{"compound": "Rb3NpS4", "space_group": "P2/c", "method": "r2SCAN+rVV10", "electron effective mass for density of states calculations [m0]": 3.8, "effective conduction band density of states (300 K) [cm⁻³]": 1.8e+20, "energy offset of the next same-spin conduction band [eV]": 0.15, "hole eff. mass [m0]": 8.3, "hole density-of-states effective mass [m0]": 10, "valence-band effective DOS at 300 K [cm⁻³]": 8.2e+20}
{"compound": "FrK2Cu3As2", "space_group": "R-3m", "method": "r2SCAN+rVV10", "electron effective mass for density of states calculations [m0]": 0.35, "effective conduction band density of states (300 K) [cm⁻³]": 5.2e+18, "E_CB2 − E_CB1 [eV]": 0.60, "hole eff. mass [m0]": 0.99, "hole density-of-states effective mass [m0]": 2.1, "valence-band effective DOS at 300 K [cm⁻³]": 7.4e+19}
{"compound": "Cu₂MnGeTe₂S₂", "space_group": "Fmm2, No. 42", "method": "r2SCAN", "electron effective mass for density of states calculations [m0]": 0.81, "effective conduction band density of states (300 K) [cm⁻³]": 1.8e+19, "energy offset of the next same-spin conduction band [eV]": 0.55, "hole eff. mass [m0]": 0.58, "hole density-of-states effective mass [m0]": 1.0, "valence-band effective DOS at 300 K [cm⁻³]": 2.7e+19}
{"compound": "C₅H₁₁Cl₂O₃V", "space_group": "P1̄, No. 2", "method": "r2SCAN+rVV10", "electron effective mass for density of states calculations [m0]": 12, "effective conduction band density of states (300 K) [cm⁻³]": 1.1e+21, "E_CB2 − E_CB1 [eV]": 0.11, "hole eff. mass [m0]": 16, "hole density-of-states effective mass [m0]": 16, "valence-band effective DOS at 300 K [cm⁻³]": 1.5e+21}
{"compound": "K₂ThI₂Br₄", "space_group": "I4/mmm, No. 139", "method": "r2SCAN+rVV10", "electron effective mass for density of states calculations [m0]": 4.5, "effective conduction band density of states (300 K) [cm⁻³]": 2.4e+20, "E_CB2 − E_CB1 [eV]": 0.13, "hole eff. mass [m0]": 1.4, "hole density-of-states effective mass [m0]": 3.9, "valence-band effective DOS at 300 K [cm⁻³]": 1.9e+20}
{"compound": "Fr₂CaSnCl₆", "space_group": "Fm3̄m, No. 225", "method": "r2SCAN+rVV10", "electron effective mass for density of states calculations [m0]": 1.9, "effective conduction band density of states (300 K) [cm⁻³]": 6.5e+19, "E_CB2 − E_CB1 [eV]": 0.30, "hole eff. mass [m0]": 1.4, "hole density-of-states effective mass [m0]": 3.5, "valence-band effective DOS at 300 K [cm⁻³]": 1.7e+20}
{"compound": "K₂Cu(CO₃)₂", "space_group": "Fdd2, No. 43", "method": "r2SCAN", "electron effective mass for density of states calculations [m0]": 7.3, "effective conduction band density of states (300 K) [cm⁻³]": 4.9e+20, "energy offset of the next same-spin conduction band [eV]": 0.00, "separation between Ec↑ and Ec↓ [eV]": 3.06, "hole eff. mass [m0]": 12, "hole density-of-states effective mass [m0]": 12}
{"compound": "TlMnCl₃", "space_group": "Pnma, No. 62", "method": "r2SCAN+U", "electron effective mass for density of states calculations [m0]": 2.4, "effective conduction band density of states (300 K) [cm⁻³]": 9.5e+19, "energy offset of the next same-spin conduction band [eV]": 0.00, "hole eff. mass [m0]": 3.1, "hole density-of-states effective mass [m0]": 4.1, "valence-band effective DOS at 300 K [cm⁻³]": 2.1e+20}
{"compound": "AgFeF5", "space_group": "C2/c", "method": "r2SCAN+U", "electron effective mass for density of states calculations [m0]": 3.3, "effective conduction band density of states (300 K) [cm⁻³]": 1.5e+20, "energy offset of the next same-spin conduction band [eV]": 0.00, "separation between Ec↑ and Ec↓ [eV]": 1.90, "hole eff. mass [m0]": 2.8, "hole density-of-states effective mass [m0]": 2.0}
{"compound": "NaCu₂AsSe₄", "space_group": "I4̄2m, No. 121", "method": "r2SCAN", "electron effective mass for density of states calculations [m0]": 0.14, "effective conduction band density of states (300 K) [cm⁻³]": 1.3e+18, "E_CB2 − E_CB1 [eV]": 1.72, "hole eff. mass [m0]": 0.77, "hole density-of-states effective mass [m0]": 1.6, "valence-band effective DOS at 300 K [cm⁻³]": 4.9e+19}
{"compound": "Cs₃Ag₂I₂Br₃", "space_group": "I4/mmm, No. 139", "method": "r2SCAN+rVV10", "electron effective mass for density of states calculations [m0]": 0.68, "effective conduction band density of states (300 K) [cm⁻³]": 1.4e+19, "E_CB2 − E_CB1 [eV]": 0.53, "hole eff. mass [m0]": 0.58, "hole density-of-states effective mass [m0]": 2.2, "valence-band effective DOS at 300 K [cm⁻³]": 7.9e+19}
{"compound": "RbK₂VBr₆", "space_group": "R3, No. 146", "method": "r2SCAN+U+rVV10", "electron effective mass for density of states calculations [m0]": 5.0, "effective conduction band density of states (300 K) [cm⁻³]": 2.8e+20, "energy offset of the next same-spin conduction band [eV]": 1.22, "separation between Ec↑ and Ec↓ [eV]": 1.22, "hole eff. mass [m0]": 14, "hole density-of-states effective mass [m0]": 12}
{"compound": "C₃₂H₂₈Cl₄CuN₆O₂", "space_group": "P1̄, No. 2", "method": "r2SCAN+rVV10", "electron effective mass for density of states calculations [m0]": 5.3, "effective conduction band density of states (300 K) [cm⁻³]": 3.1e+20, "energy offset of the next same-spin conduction band [eV]": 1.91, "separation between Ec↑ and Ec↓ [eV]": 1.95, "hole eff. mass [m0]": 14, "hole density-of-states effective mass [m0]": 5.3}
{"compound": "Ag₃Zn₂F₈", "space_group": "C2/m, No. 12", "method": "r2SCAN", "electron effective mass for density of states calculations [m0]": 15, "effective conduction band density of states (300 K) [cm⁻³]": 1.5e+21, "energy offset of the next same-spin conduction band [eV]": 1.73, "separation between Ec↑ and Ec↓ [eV]": 1.75, "hole eff. mass [m0]": 4.0, "hole density-of-states effective mass [m0]": 5.5}
{"compound": "CsPbCuS₂", "space_group": "P2/c, No. 13", "method": "r2SCAN+rVV10", "electron effective mass for density of states calculations [m0]": 0.47, "effective conduction band density of states (300 K) [cm⁻³]": 8e+18, "E_CB2 − E_CB1 [eV]": 0.67, "hole eff. mass [m0]": 1.3, "hole density-of-states effective mass [m0]": 2.2, "valence-band effective DOS at 300 K [cm⁻³]": 8.3e+19}
{"compound": "C₁₈H₁₈O₄", "space_group": "P1̄, No. 2", "method": "r2SCAN+rVV10", "electron effective mass for density of states calculations [m0]": 13, "effective conduction band density of states (300 K) [cm⁻³]": 1.1e+21, "E_CB2 − E_CB1 [eV]": 0.00, "hole eff. mass [m0]": 4.6, "hole density-of-states effective mass [m0]": 5.4, "valence-band effective DOS at 300 K [cm⁻³]": 3.2e+20}
{"compound": "Na5Cr(PO4)2F2", "space_group": "P-3", "method": "r2SCAN+U", "electron effective mass for density of states calculations [m0]": 20, "effective conduction band density of states (300 K) [cm⁻³]": 2.2e+21, "energy offset of the next same-spin conduction band [eV]": 0.00, "separation between Ec↑ and Ec↓ [eV]": 0.74, "hole eff. mass [m0]": 31, "hole density-of-states effective mass [m0]": 12}
{"compound": "Ba₃Te₂O₉", "space_group": "R3̄c, No. 167", "method": "r2SCAN", "electron effective mass for density of states calculations [m0]": 0.47, "effective conduction band density of states (300 K) [cm⁻³]": 8e+18, "E_CB2 − E_CB1 [eV]": 0.80, "hole eff. mass [m0]": 2.8, "hole density-of-states effective mass [m0]": 2.5, "valence-band effective DOS at 300 K [cm⁻³]": 9.8e+19}
{"compound": "PbErCuSe₃", "space_group": "Pnma, No. 62", "method": "r2SCAN", "electron effective mass for density of states calculations [m0]": 2.4, "effective conduction band density of states (300 K) [cm⁻³]": 9.1e+19, "E_CB2 − E_CB1 [eV]": 0.00, "hole eff. mass [m0]": 0.87, "hole density-of-states effective mass [m0]": 1.1, "valence-band effective DOS at 300 K [cm⁻³]": 3e+19}
{"compound": "CaCN₂", "space_group": "R3̄m, No. 166", "method": "r2SCAN", "electron effective mass for density of states calculations [m0]": 0.63, "effective conduction band density of states (300 K) [cm⁻³]": 1.2e+19, "E_CB2 − E_CB1 [eV]": 2.44, "hole eff. mass [m0]": 1.1, "hole density-of-states effective mass [m0]": 2.0, "valence-band effective DOS at 300 K [cm⁻³]": 6.8e+19}
{"compound": "RbYbZrF₇", "space_group": "Cmcm, No. 63", "method": "r2SCAN", "electron effective mass for density of states calculations [m0]": 10, "effective conduction band density of states (300 K) [cm⁻³]": 8.1e+20, "E_CB2 − E_CB1 [eV]": 0.00, "energy separation between the two highest valence bands [eV]": 0.00}
{"compound": "RbCdBe₂F₈", "space_group": "C2/m, No. 12", "method": "r2SCAN", "electron effective mass for density of states calculations [m0]": 18, "effective conduction band density of states (300 K) [cm⁻³]": 1.9e+21, "hole eff. mass [m0]": 3.3, "hole density-of-states effective mass [m0]": 5.7, "valence-band effective DOS at 300 K [cm⁻³]": 3.4e+20, "VB1–VB2 splitting in the spin channel of the VBM [eV]": 0.04}
{"compound": "K3Ge2Nb3O13", "space_group": "P-62m", "method": "r2SCAN", "electron effective mass for density of states calculations [m0]": 5.1, "effective conduction band density of states (300 K) [cm⁻³]": 2.8e+20, "E_CB2 − E_CB1 [eV]": 0.14, "hole eff. mass [m0]": 8.8, "hole density-of-states effective mass [m0]": 15, "valence-band effective DOS at 300 K [cm⁻³]": 1.4e+21}
{"compound": "RaAg₆F₁₂", "space_group": "R3̄m, No. 166", "method": "r2SCAN", "electron effective mass for density of states calculations [m0]": 5.8, "effective conduction band density of states (300 K) [cm⁻³]": 3.5e+20, "energy offset of the next same-spin conduction band [eV]": 0.05, "hole eff. mass [m0]": 1.2, "hole density-of-states effective mass [m0]": 6.4, "valence-band effective DOS at 300 K [cm⁻³]": 4e+20}